compound; space group; functional; remark; theoretical band-gap energy [eV]
K2Po; Fm-3m; DFT-HSE06; -; 2.36
Ca3NTe; Pm-3m; DFT-HSE06; -; 0.00
DyRb3Sc2Te6; C2/m; DFT-HSE06; 4f levels left out; 1.70
C20H32CoN10O8; P-1; DFT-HSE06; -; 4.57